Calculated properties

Mg2AuIn [Pmm2], -2% biaxial strain in the (010) plane / GGA-PBE (remark: doubtful) / strain energy per atom 4.092 meV per atom
Al3InP4 [P-43m], +1% biaxial strain in the (001) plane, other dimensions held / GFN1-xTB (tight binding) / strain energy per atom 2.119 meV per atom / average in-plane normal stress (+ tensile, − compressive) 1.463 GPa
tetragonal AgCu [P4/mmm, tetragonal], +3% [001] uniaxial strain, lateral dimensions fixed / r2SCAN meta-GGA (remark: doubtful: the k-mesh, or the interpolation on it, may be too coarse) / strain energy per atom 5.645 meV per atom / longitudinal stress in uniaxial tension (+) or compression (−) 4.267 GPa
Ga3AlAs4 [Pm], +3% shear strain between [001] and [100] / PET-OMat-S+D3(BJ) (machine-learned potential) / strain energy per atom 2.134 meV per atom / τ 0.991 GPa